Within DD-RSH-CAM, interstitial Ag in AlSb (F-43m) is found to have a minimum Ag–Al interatomic distance in charge state +1 of 2.74 Å and a minimum Ag–Al interatomic distance in charge state 0 of 2.71 Å.

Interstitial Ag in Ga7AlAs8 (F-43m) (an ordered alloy) was studied in DFT (r2SCAN), where its minimum Ag–Al interatomic distance in charge state +1 equals 2.59 Å.